Computed values

formula & case & method & remark & result \\
\hline
Si0.5Ge0.5(100)-(2×1), with one H on each dimer atom & surface Si atom (bonded to H, Si and Ge, and to N of the adsorbate; level with the adsorbate-free surface's top heavy atom) beside reacted Al(NMe2)3 (inserted into a surface Ge-Si bond), coverage 0.82 per nm² & PBEsol ΔSCF on r2SCAN+rVV10 geometries & its lab check passed, but had no case like this; one random arrangement of the alloy; other products may be lower & Si 2p3/2 BE (vs. E_vac of the adsorbate-free surface, one-point calibration to experiment) 104.98 eV; ΔBE(Si 2p3/2) vs. the substrate peak 0.90 eV \\
bare (10-10) β-Si3N4 & surface Si atom (bonded to 3 N, and to N of the adsorbate; 0.4 Å above the adsorbate-free surface's top heavy atom; Si-N 1.67 to 1.77 Å, Si-adsorbate N 1.81 Å) beside reacted Hf(NMe2)4 (split into C6H17HfN3 (on N and Si), H (on N) and C2H6N (on Si)), adsorbed at an areal density of 0.76/nm² & PBEsol ΔSCF on r2SCAN+rVV10 geometries & its lab check passed, but had no case like this; other products may be lower & Si 2p3/2 BE (vs. E_vac of the adsorbate-free surface, one-point calibration to experiment) 108.22 eV; ΔBE(Si 2p3/2) vs. the substrate peak 0.94 eV \\
bare (010) β-Ga2O3 & Si atom (in C3H9Si; bonded to 3 C, and to O of the surface) of reacted SiMe3Cl (split into C3H9Si (on O) and Cl (on Ga)), adsorbed at an areal density of 0.73/nm² & HSE06 ΔSCF on r2SCAN+rVV10 geometries & its lab check passed, but had no case like this; the surface is metastable, as it has a lower form; other products may be lower & Si 2p3/2 BE (vs. E_vac of the adsorbate-free surface, one-point calibration to experiment) 106.88 eV \\
bare rutile SnO2(110) & Si atom (in C3H9Si; bonded to 3 C, and to O of the surface) of reacted SiMe3Cl (split into C3H9Si (on O) and Cl (on Sn)), coverage 0.78 per nm² & PBEsol ΔSCF on r2SCAN+rVV10 geometries & its lab check passed, but had no case like this; other products may be lower & Si 2p3/2 BE (vs. E_vac of the adsorbate-free surface, one-point calibration to experiment) 106.50 eV \\
uncovered (111) face of CoSi2 with a terminal silicon–cobalt–silicon trilayer & surface Si atom (bonded to H, 3 Co and 3 Si, and to Si of the adsorbate; 0.1 Å below the adsorbate-free surface's top heavy atom) beside intact adsorbed SiH3, adsorbed at an areal density of 0.91/nm² & r2SCAN ΔSCF on r2SCAN+rVV10 geometries & its lab check passed, but had no case like this & Si 2p3/2 core-level binding energy relative to E_F (calibrated against one experimental peak) 99.45 eV; ΔBE(Si 2p3/2) vs. the substrate peak 0.06 eV; Si 2p3/2 initial-state shift vs. the substrate line 0.03 eV; Si 2p3/2 core-level shift from the substrate line (final-state part only) 0.03 eV \\
F-terminated amorphous SiO2 (4.1 F nm⁻²) & surface Si atom (bonded to F and 3 O, and to N of the adsorbate; 0.9 Å below the adsorbate-free surface's top heavy atom) beside intact adsorbed NMe3, adsorbed at an areal density of 0.69/nm² & HSE06 ΔSCF on r2SCAN+rVV10 geometries & its lab check passed, but had no case like this; one small patch, and a learned potential made the glass; the surface is metastable, as it has a lower form & Si 2p3/2 BE (vs. E_vac of the adsorbate-free surface, one-point calibration to experiment) 109.71 eV; ΔBE(Si 2p3/2) vs. the substrate peak 0.14 eV \\
fluorinated monoclinic HfO2(001), with 7.6 bridging F per nm² & Si atom (in SiH3; bonded to 3 H, and to O of the surface) of reacted trisilylamine (split into H6NSi2 (on Hf) and SiH3 (on O)), coverage 0.95 per nm² & PBEsol ΔSCF on r2SCAN+rVV10 geometries & its lab check passed, but had no case like this; one of several forms of this termination; the surface is metastable, as it has a lower form; other products may be lower & Si 2p3/2 BE (vs. E_vac of the adsorbate-free surface, one-point calibration to experiment) 107.25 eV \\
Si(100)-(2×1) with the dangling bond of every dimer atom saturated by one H & surface Si atom (bonded to H and 2 Si, and to Ni of the adsorbate; 0.3 Å above the adsorbate-free surface's top heavy atom) beside the adsorbed product of the step Si-H* + NiCp2 → Si-Ni(C5H5)* + CpH, adsorbed at an areal density of 0.85/nm² & HSE06 ΔSCF on r2SCAN+rVV10 geometries & its lab check passed, but had no case like this; the product may have lower forms & Si 2p3/2 BE (vs. E_vac of the adsorbate-free surface, one-point calibration to experiment) 104.27 eV; ΔBE(Si 2p3/2) vs. the substrate peak 0.36 eV \\
hydroxylated m-ZrO2(-111) at a bridging OH coverage of 4.5 nm⁻² & Si atom (bonded to 3 H and Si) of intact adsorbed Si2H6, adsorbed at an areal density of 0.75/nm² & PBEsol ΔSCF on r2SCAN+rVV10 geometries & its lab check passed, but had no case like this; a bond of the surface opens & Si 2p3/2 BE (vs. E_vac of the adsorbate-free surface, one-point calibration to experiment) 104.27 eV \\
clean Cu(100) & Si atom (in ClH2Si; bonded to 2 H and Cl, and to 2 Cu of the surface) of reacted SiH2Cl2 (split into ClH2Si (on Cu) and Cl (on Cu)), adsorbed at an areal density of 0.99/nm² & r2SCAN ΔSCF on r2SCAN+rVV10 geometries & its lab check passed, but had no case like this; other products may be lower & Si 2p3/2 core-level binding energy relative to E_F (calibrated against one experimental peak) 100.40 eV \\
bare Ir(111) & Si atom (bonded to 2 H and 2 N) of intact adsorbed SiH2(NEt2)2, coverage 0.63 per nm² & PBEsol ΔSCF on r2SCAN+rVV10 geometries & its lab check passed, but had no case like this; at best metastable, as a reacted form is lower; a charge-transfer final state, so the main line may lie higher & Si 2p3/2 core-level binding energy relative to E_F (calibrated against one experimental peak) 100.68 eV \\
clean (001) face of TiSi2 in the C54 structure & Si atom (bonded to 3 H and Cl, and to Ti of the surface) of intact adsorbed SiH3Cl, adsorbed at an areal density of 0.64/nm² & RPBE ΔSCF on r2SCAN+rVV10 geometries & its lab check passed, but had no case like this; the thin slab distorts; the surface is metastable, as it has a lower form; at best metastable, as a reacted form is lower & Si 2p3/2 core-level binding energy relative to E_F (calibrated against one experimental peak) 100.44 eV; ΔBE(Si 2p3/2) vs. the substrate peak 1.36 eV \\
clean Pt(111) & Si atom (in Cl3Si; bonded to 3 Cl, and to Pt of the surface) of reacted SiHCl3 (split into Cl3Si (on Pt) and H (on Pt)), adsorbed at an areal density of 0.94/nm² & r2SCAN ΔSCF on r2SCAN+rVV10 geometries & its lab check passed, but had no case like this; other products may be lower & Si 2p3/2 core-level binding energy relative to E_F (calibrated against one experimental peak) 101.44 eV \\
clean c-TaN(100) with a distorted structure & Si atom (in SiH; bonded to H, and to N and 2 Ta of the surface) of reacted SiH3 (split into SiH (on N and Ta) and 2 × H (on Ta)), adsorbed at an areal density of 0.65/nm² & r2SCAN ΔSCF on r2SCAN+rVV10 geometries & its lab check passed, but had no case like this; the thin slab distorts; the surface is metastable, as it has a lower form; the slab is probably too thin, so it may be 0.4 eV off; other products may be lower & Si 2p3/2 core-level binding energy relative to E_F (calibrated against one experimental peak) 99.65 eV \\
bare 4H-SiC(11-20) & surface Si atom (bonded to 3 C, and to C of the adsorbate; level with the adsorbate-free surface's top heavy atom) beside intact adsorbed pyridine, coverage 0.93 per nm² & r2SCAN ΔSCF on r2SCAN+rVV10 geometries & - & Si 2p3/2 BE (vs. E_vac of the adsorbate-free surface, one-point calibration to experiment) 105.14 eV; ΔBE(Si 2p3/2) vs. the substrate peak -0.39 eV; Si 2p3/2 initial-state shift vs. the substrate line -0.54 eV; Si 2p3/2 core-level shift from the substrate line (final-state part only) 0.15 eV \\
unpassivated germanium (100) in the p(2×2) tilted-dimer structure & Si atom (in Cl5Si2; bonded to 2 Cl and Si, and to Ge of the surface) of reacted Si2Cl6 (split into Cl5Si2 (on Ge) and Cl (on Ge)), adsorbed at an areal density of 0.78/nm² & HSE06 ΔSCF on r2SCAN+rVV10 geometries & its lab check passed, but had no case like this; other products may be lower & Si 2p3/2 BE (vs. E_vac of the adsorbate-free surface, one-point calibration to experiment) 106.50 eV \\